Task: estimate the PET-OMat-S (machine-learned potential) result for Fe<sub>2</sub>Co<sub>5</sub>NiPd<sub>4</sub> (#8).
Answer: aggregate shear-wave velocity V<sub>S</sub> 2.619 km s⁻¹ and θ<sub>D</sub>^el 373.3 K

Q: What does r2SCAN+D3(BJ)-ATM give for TiSiNbGe3 (C2)?
A: The DOS within ~0.4 eV of E<sub>F</sub> is 0.315 states/eV per atom.

Task: estimate the PET-OMat-S (machine-learned potential) result for neutral Te on the Ga site (TeGa) (next to 3 Se and 1 Te) in Ga<sub>2</sub>Se<sub>2</sub>Te (#9) (40-atom cell, from the pure elements).
Answer: E<sub>f</sub> 2.37 eV

Q: What does r2SCAN meta-GGA give for a (100)-oriented La<sub>2</sub>Au<sub>2</sub>Ga surface (#127) (15.7 Å film)?
A: The work function Φ is 3.00 eV.

Q: What does PET-MAD-S 1.6 (machine-learned potential) give for ScTiRu6B (F-43m)?
A: The maximum zone-centre vibrational frequency of the computational cell is 655.7 cm^-1 and the ΔH<sub>mix</sub> relative to Sc<sub>2</sub>Ru<sub>6</sub>B (Fm-3m) and Ti<sub>2</sub>Ru<sub>6</sub>B (Fm-3m) is 4.711 meV per atom.

Q: What does HSE06+D3(BJ) give for an atomically thin sheet of copper sulfate (CuSO<sub>4</sub>) (#11) (2 layers) (remark: not the ground state)?
A: The electron affinity (EA) is 5.62 eV.

Q: What does optB88-vdW give for a W atom occupying a Mo lattice site (WMo) in cubic Mo<sub>4</sub>GaS<sub>8</sub> (25% W) (remark: doubtful: the smearing may have much effect on the result)?
A: The net magnetic moment of the simulation cell (spin only) is 0.000 μB and the largest single-site spin moment (m<sub>max</sub>) is 0.001 μB.

Task: estimate the TM result for MgAuBiTe<sub>3</sub> (#11).
Answer: DOS within ~0.4 eV of E<sub>F</sub> 0.226 states/eV per atom

Q: What does DFT (PBEsol) give for In<sub>2</sub>AlPAs<sub>2</sub> (#119)?
A: The elastic stiffness constant C<sub>13</sub> is 50.27 GPa, the elastic stiffness constant C<sub>33</sub> is 91.82 GPa, the elastic stiffness constant C<sub>44</sub> is 42.66 GPa, the ν<sub>H</sub> is 0.285, the estimated Vickers hardness (empirical correlation) is 4.889 GPa and the polycrystalline longitudinal sound velocity is 4.754 km s⁻¹.

Q: What does DFT (PBEsol) give for a Ga atom occupying an Al lattice site (GaAl) (site 2 of 2) in Fe<sub>4</sub>Al<sub>3</sub>Ge (#123) (1 in 12)?
A: The unit-cell parameter a is 2.845 angstrom, the lattice constant c is 11.34 angstrom, the average bond length at the dopant site (8 nearest neighbors) is 2.470 angstrom and the relative change in volume per atom is 0.051 %.

Q: What does v2-sregTM give for a neutral B interstitial in La2Ir3CuP4 (P-4m2) (30-atom cell)?
A: The DOS within ~0.4 eV of E<sub>F</sub> is 0.351 states/eV per atom.

Q: What does OFR2 give for Ge<sub>2</sub>SeTe (#26)?
A: The hole effective mass m<sub>h</sub>* harmonically averaged over directions is 0.480 m₀.

Task: estimate the DFT (PBEsol) result for a neutral Mo-site vacancy (VMo) in TiNbMo<sub>2</sub>N<sub>4</sub> (#187) (32-atom cell).
Answer: DOS within ~0.4 eV of E<sub>F</sub> 0.389 states/eV per atom

Task: estimate the HSE06 hybrid DFT result for a neutral F-site vacancy (VF) (site 1 of 4) in Ge<sub>2</sub>OF<sub>4</sub> (#9) (28-atom cell) (remark: doubtful: differences from other cells or methods may come from unequal k-meshes, smearings or other settings).
Answer: largest single-site spin moment (m<sub>max</sub>) 0.374 μB

Q: What does SevenNet-0 (machine-learned potential) give for CaZnGe (P63/mmc)?
A: The formation energy is -0.54 eV/atom.

Task: estimate the N12 result for a Pt atom occupying an Au lattice site (PtAu) in Ba<sub>2</sub>AuSn<sub>3</sub> (#69) (1 in 4) (remark: doubtful: it includes the strain energy of another functional's geometry).
Answer: substitution energy -0.28 eV

Q: What does HSE06 hybrid DFT give for Zn substituting for Si (5-fold site) in ZrNi2Si3 (C2/m) (1 in 24)?
A: The DOS within ~0.4 eV of E<sub>F</sub> is 0.309 states/eV per atom.

Q: What does DFT (PBEsol) give for a (100)-oriented CuGaAl surface (#129) (4.1 Å film) (remark: doubtful)?
A: The DOS within ~0.2 eV of E<sub>F</sub> is 0.381 states/eV per atom.

Q: What does DFT-LDA give for CsRbIn2O2 (Cm)?
A: The aggregate shear-wave velocity V<sub>S</sub> is 1.701 km s⁻¹ and the θ<sub>D</sub>^el is 194.4 K.

Task: estimate the BEEF-vdW result for a (100)-oriented Sr<sub>4</sub>PbSe<sub>5</sub> surface (#87) (4.9 Å film) (remark: doubtful: it includes the strain energy of another functional's geometry).
Answer: γ<sub>surf</sub> 0.55 J/m2

Q: What does MEAM (force field) give for Ti<sub>3</sub>Pd<sub>7</sub> (#12) (remark: without LO-TO splitting)?
A: The maximum zone-center phonon frequency (no LO-TO splitting) is 262 cm^-1.

Task: estimate the r2SCAN meta-GGA result for Y<sub>3</sub>GeC (#63).
Answer: unit-cell parameter a 3.757 angstrom, cell parameter along the b axis 12.44 angstrom and lattice constant c 9.524 angstrom

Q: What does DFT (PBEsol) give for a (001)-oriented BaCa surface (#129) (9.0 Å film)?
A: The work function Φ is 2.33 eV.

Q: What does DFT (PBEsol) give for Pb2Sn4S3Se3 (P2/m)?
A: The unit-cell parameter a is 7.207 angstrom, the cell parameter along the b axis is 4.168 angstrom and the lattice constant c is 10.22 angstrom.